When an I atom (bonded to Si, and to Zr of the surface) of intact adsorbed SiH2I2 on clean m-ZrO$_{2}$($\bar{1}$11) (coverage 0.75 × 10¹⁴ cm⁻²) is calculated with r²SCAN+rVV10 (remark: partly dissociated, with a bond stretched by over 18%; at best metastable, as a reacted form is lower), the bond length d(I-Si) is 2.55 angstrom, the iodine–zirconium bond distance to the surface is 3.35 angstrom and the height relative to the topmost heavy atom of the surface before adsorption is 1.9 angstrom.